Calculated properties

Calculations on diffusion of the pair of substitutional Mn and a vacancy on Si sites along the (110) twin boundary in MnP-type NiSi with DFT (PBEsol) (remark: not checked against measurements; a path might leave an antisite behind) yield a migration barrier along [001] of 1.13 eV, a migration barrier along [1-10] of 1.13 eV, a migration barrier along the easiest direction, referenced to bulk of -0.20 eV and a migration barrier in the easiest direction minus the bulk's, plus the segregation energy of -1.72 eV.